Simulation summary

crystal  theory  remark  result
W(110)/CaF2(111) (fluorite type)  r2SCAN+rVV10 with HSE06 band edges  -  electron injection barrier 3.55 eV
MoN(10-11) with a PtSi(100) overlayer, coincidence cell 2  r2SCAN+rVV10  -  work of interfacial separation 3.18 J m⁻²; d_min (film–substrate) 1.73 Å; contact potential Vc 1.22 eV
vertical HfNI/antimonene heterostructure of monolayers  r2SCAN+rVV10  -  binding energy Eb 12.5 meV/Å²; interlayer spacing 3.86 Å; potential step due to the interface dipole -0.145 eV
P4/mmm FePt(100) on Pnma GdGaO3(001)  r2SCAN+rVV10 with HSE06 band edges  this method failed a lab check: a barrier's change between two metals on one substrate; 4f levels left out  electron injection barrier 2.28 eV; hole injection barrier 3.54 eV
Cmm2 V2MoO8(010) on P63/mmc MoS2(0001)  r2SCAN+rVV10 with HSE06 band edges  -  valence-band offset (V2MoO8 minus MoS2) -1.93 eV; conduction-band offset (V2MoO8 minus MoS2) -1.43 eV
P-4m2 AlInAs2(100) [zincblende (110)] on F-43m ZnTe(110)  r2SCAN+rVV10  -  work of interfacial separation 1.30 J m⁻²; d_min (film–substrate) 2.42 Å; interface dipole potential step ΔV 0.110 eV
a-Al2O3–Ni3Ir interface  r²SCAN  a learned potential made the glass  vacuum work function of the separated metal slab 4.42 eV; unrelaxed Wad 1.65 J m⁻²
Fm-3m PbF2(110) on I-42d CuGaS2(110)  r2SCAN+rVV10 with HSE06 band edges  -  valence-band offset (PbF2 minus CuGaS2) -2.42 eV; conduction-band offset (PbF2 minus CuGaS2) 0.824 eV
a-HfO2–BaTi interface  r2SCAN with HSE06 band edges  a learned potential made the glass; doubtful  hole injection barrier 4.63 eV
P21/m HfS3(001) on Fm-3m Mg2Ge(110)  r2SCAN+rVV10 with HSE06 band edges  -  valence-band offset (HfS3 minus Mg2Ge) -1.31 eV; conduction-band offset (HfS3 minus Mg2Ge) 0.209 eV
vertical MgAl2S4/In2Se3-tet heterostructure of monolayers  r2SCAN+rVV10 with HSE06 band edges  -  conduction-band offset (MgAl2S4 minus In2Se3-tet) 1.06 eV
Fm-3m K2Te(111) on P63/mmc BN(0001)  r2SCAN+rVV10 with HSE06 band edges  -  valence-band offset (K2Te minus BN) 2.64 eV; conduction-band offset (K2Te minus BN) -0.0961 eV